Calculated properties

## ferroelectric orthorhombic hafnium oxide, pair made of yttrium incorporated on the hafnium sublattice and titanium incorporated on the hafnium sublattice
r2SCAN meta-GGA results
remark: the host may rearrange around Ti_Hf–Y_Hf(+1)
(+/0) defect level above the top of the valence band: -0.05 eV

## (001)-oriented CrLa<sub>2</sub>O<sub>6</sub> surface in C2/c, LaO-terminated, with O beneath, from the bulk band edges
r2SCAN meta-GGA results
ionization energy: 5.43 eV

## CH<sub>10</sub>AlFN<sub>2</sub>O<sub>6</sub>P<sub>2</sub> in Cmcm, chlorine incorporated on the oxygen sublattice, Wyckoff position 8g (0.17, 0.61, 0.25)
HSE06 hybrid DFT results
(+/-) defect level above the top of the valence band: 4.54 eV
(+/-) defect level below the bottom of the conduction band: 2.80 eV

## In<sub>2</sub>Pt<sub>2</sub>Sr<sub>3</sub> in Pbcm, neutral platinum monovacancy, platinum chemical potential at its upper limit
r2SCAN meta-GGA results
ΔE<sub>f</sub>: 2.14 eV

## SrPtCuSb<sub>2</sub> in P4/nmm, random solid solution
r2SCAN meta-GGA results
remark: The cell didn't keep the structure that is given, since the atoms of one kind of site moved 0.24 Å together, so its values are those of a distorted form
mean atomic volume: 22.9 Å³ per atom

## (101)-oriented Ga<sub>2</sub>Ca<sub>3</sub>N<sub>4</sub> surface in C2/c, Ga-terminated, with N beneath, from the bulk band edges
r2SCAN meta-GGA results
ionization energy: 3.19 eV

## epsilon-molybdenum trioxide, antimony incorporated on the molybdenum sublattice, atomic chemical potentials pinned by the products of host decomposition
r2SCAN+rVV10 with HSE06 band edges results
midgap formation energy: 2.38 eV

## CuBSe<sub>2</sub> in Pna2<sub>1</sub>, magnesium incorporated on the copper sublattice, in the growth limit that most favours this defect
r2SCAN with HSE06 band edges results
midgap formation energy: 1.98 eV